DFT results

α-cristobalite SiO₂(101) at a coverage of 4.9 Cl nm⁻², Mo(CO)6 adsorbed, 1.63 nm² periodic slab model
functional: transition-state theory on r2SCAN+rVV10
remark: not checked against measurements
log10 k_des (k_des in s⁻¹) for desorption of the intact molecule at 150 °C: 12.5

clean TiN(100), tricarbonyl(trimethylenemethane)ruthenium adsorbed on a full inhibitor layer of hexanethiol (bound by HexSH → C6H13S* + ½ H2; 5.6 per nm²), less one molecule per cell,, 1.78 nm² periodic slab model
functional: transition-state theory on optB88-vdW//r2SCAN+rVV10
remark: not checked against measurements; its electronic state is in doubt; with estimated vibrations
log10 k_des (k_des in s⁻¹) for desorption of the intact molecule at 150 °C: 9.8
log10 k_des (k_des in s⁻¹) for desorption of the intact molecule at 250 °C: 11.3
log10 k_des (k_des in s⁻¹) for desorption of the intact molecule at 350 °C: 12.3

bare Cu(111) slab, HfCl4 adsorbed on a full inhibitor layer of pyridine (bound by pyridine → C5H4N* + ½ H2; 4.7 per nm²), 1.48 nm² periodic slab model
functional: transition-state theory on optB88-vdW//r2SCAN+rVV10
remark: not checked against measurements; with estimated vibrations
log10 k_des (k_des in s⁻¹) for desorption of the intact molecule at 150 °C: 11.9
log10 k_des (k_des in s⁻¹) for desorption of the intact molecule at 250 °C: 12.8

Si(100)-(2×1), with one H on each dimer atom, Si2H6 adsorbed, 1.18 nm² cell
functional: transition-state theory on optB88-vdW//r2SCAN+rVV10
remark: not checked against measurements
log10 k_des (k_des in s⁻¹) for desorption of the intact molecule at 150 °C: 11.4
log10 k_des (k_des in s⁻¹) for desorption of the intact molecule at 250 °C: 12.2
log10 k_des (k_des in s⁻¹) for desorption of the intact molecule at 350 °C: 12.7
log10 k_des (k_des in s⁻¹) for desorption of the intact molecule at 450 °C: 13.1

bare Ru(0001) slab, (2,4-dimethylpentadienyl)(ethylcyclopentadienyl)ruthenium adsorbed on a full inhibitor layer of 3-hexyne (bound by hexyne → C6H9* + ½ H2; 3.2 per nm²), 1.57 nm² periodic slab model
functional: transition-state theory on rev-vdW-DF2//r2SCAN+rVV10
remark: not checked against measurements; with estimated vibrations
log10 k_des (k_des in s⁻¹) for desorption of the intact molecule at 150 °C: 12.9

amorphous Al₂O₃ surface bearing 7.2 OH groups per nm², full inhibitor layer of 1,3-diisopropylimidazol-2-ylidene (bound by IiPr → IiPr*), 1.11 nm² supercell, coverage of 0.9 molecules/nm²
functional: transition-state theory on optB88-vdW//r2SCAN+rVV10
remark: r2SCAN+rVV10 missed its lab check on layers' densities and losses; one more molecule would fit; one patch of a glass that a learned potential made; the slab has a lower form
log10 k_des (k_des in s⁻¹) for desorption of the intact molecule at 150 °C: -5.7
log10 k_des (k_des in s⁻¹) for desorption of the intact molecule at 250 °C: -1.0
log10 k_des (k_des in s⁻¹) for desorption of the intact molecule at 350 °C: 2.2
log10 k_des (k_des in s⁻¹) for desorption of the intact molecule at 450 °C: 4.5